First-principles data

[RPBE//r2SCAN+rVV10] Si(100)-(2×1) slab fully F-capped at the dimers, one F per dimer atom, etch step (*Si)SiF3 → *SiF + SiF2(g) (SiF2 leaving; once the site has reacted with 2 F2), 1.18 nm² cell (remark: r2SCAN+rVV10 missed its lab check on barriers): reverse activation energy from the adsorbed products = 0.32 eV